Simulation summary

compound, space group, case, functional, remark, result
NbWMo2Se8, Imm2, "neutral selenium vacancy defect (site 2 of 4), 24-atom cell, from the pure elements", r2SCAN+rVV10, doubtful: the cell may not be fully relaxed, E_form 3.4 eV
Sc2VRh5B2, P4/mbm, "substitutional niobium impurity at the vanadium site, 1 in 4", HSE06 hybrid DFT, -, energy of substitution 0.2 eV
W2Ru4IrPt, Amm2, -, r2SCAN meta-GGA, -, ΔH_f -0.2 eV atom⁻¹
Ga2GeTe, I-42d, -, r2SCAN+rVV10, -, CBM effective mass 0.04 m_0
CsRu2As2, I4/mmm, "(101) face, 11.6 Å film", MGGAC, -, D(E) averaged from about 0.2 eV below to about 0.2 eV above E_F 0.705 states/eV per atom
TlInSe, -, "(100)-oriented film, about 11 Å thick (on the ordered crystal's own axes)", v2-sregTM, -, workfunction 3.6 eV
V3Mo3Sn2, R32, "neutral Mo-on-Sn antisite, 32-atom cell", r2SCAN meta-GGA, -, D(E) averaged from about 0.4 eV below to about 0.4 eV above E_F 0.590 states/eV per atom
Y2Hf2N3, C2/m, "neutral nitrogen vacancy defect (next to 3 Hf and 3 Y), 35-atom cell, from the pure elements", HSE06 hybrid DFT, doubtful: it includes the strain energy of another functional's geometry, E_form 4.3 eV
ordered PbS0.2Te0.8, R-3m, "(11-20) face, 6.7 Å film", HSE06 hybrid DFT, -, E_surf 0.4 J m⁻²
Cd2HgSe2Te, Cm, "(010) face, 11.0 Å film", r2SCAN+D3(BJ)-ATM, -, electron affinity χ 4.4 eV
AsP3, R3m, -, rev-vdW-DF2, -, D(E) averaged from about 0.4 eV below to about 0.4 eV above E_F 0.203 states/eV per atom
VCr2AlB4, Pmmm, "substitutional tungsten impurity at the chromium site, 1 in 8", r2SCAN+SOC, -, D(E) averaged from about 0.4 eV below to about 0.4 eV above E_F 0.356 states/eV per atom
Zn2SnAs3, Cc, "neutral zinc vacancy defect (site 1 of 2), 36-atom cell, from the pure elements", HSE06 hybrid DFT, doubtful: it includes the strain energy of another functional's geometry, E_form -0.1 eV
SrNi4Ga2, I4/mcm, "(101) face, 7.9 Å film", MACE-MPA-0 (machine-learned potential), -, E_surf 1.2 J m⁻²
Sr2PdAl, R3m, -, PET-OMat-S (machine-learned potential), -, modulus of rigidity (Hill average) 9.57 GPa; VRH-averaged elastic modulus E 26.41 GPa; second-order elastic constant C11 48.53 GPa; second-order elastic constant C12 30.54 GPa; second-order elastic constant C13 28.12 GPa; second-order elastic constant C33 62.29 GPa
TiV2C2, R-3m, -, r2SCAN+D3(BJ), -, cell volume per atom 10 Å3/atom
HfSnSSe3, P2/m, "substitutional gallium impurity at the tin site (next to 2 S and 4 Se), 1 in 4", r2SCAN+D3(BJ), -, energy of substitution 0.5 eV
Ta2NbMoS8, Pmm2, -, DFT-LDA, -, D(E) averaged from about 0.4 eV below to about 0.4 eV above E_F 0.570 states/eV per atom
Ni4Zn, R-3m, -, SOGGA11, -, D(E) averaged from about 0.4 eV below to about 0.4 eV above E_F 1.381 states/eV per atom; near-E_F spin polarization -36.00 %; largest local magnetic moment (spin contribution) 0.533 μ_B
V5Mo2, -, "(100)-oriented film, about 9 Å thick ({332} on the underlying cubic axes)", r2SCAN meta-GGA, -, D(E) averaged from about 0.2 eV below to about 0.2 eV above E_F 1.018 states/eV per atom
MgHf12In3, P4/mmm, -, r2SCAN meta-GGA, -, cell length a 4.416 Å; c-axis length 17.66 Å
SrPd2Al, R-3m, "Ba substituting for Sr, 1 in 8", r2SCAN meta-GGA, -, D(E) averaged from about 0.4 eV below to about 0.4 eV above E_F 0.417 states/eV per atom
PdSn, Pnma, -, r2SCAN meta-GGA, -, ΔH_f -0.5 eV atom⁻¹
Ti3ZnN, P63/mmc, "(10-10) face, 19.6 Å film", PET-OMAD-S (machine-learned potential), -, E_surf 1.7 J m⁻²